DFT results

We ran LDA on r²SCAN+rVV10 geometries on an isolated slab with 5 metal-atom layers built from bulk ferroelectric Pca21 ZrO₂ in the (111) orientation (polar axis c, with 1 × (O replaced by 2 F) on each face per 46 Å² cell) (remark: not checked against measurements; it may have no barrier to the lower form; only metastable) and found that its ΔE_vac (P+ surface minus P− surface) is -1.16 eV.

When an isolated slab with 4 metal-atom layers built from bulk ferroelectric Pca21 Hf₀.₅Zr₀.₅O₂ in the (001) orientation (polar axis c, Hf and Zr in alternate planes, with 2 H2O taken up on each face and 1 × (H⁺ taken off on the positive face and H⁺ added on the negative face) per 26 Å² cell) is calculated with r²SCAN on r²SCAN+rVV10 geometries (remark: not checked against measurements; sensitive to the arrangement of H), the ΔE_vac (P+ surface minus P− surface) is 0.41 eV.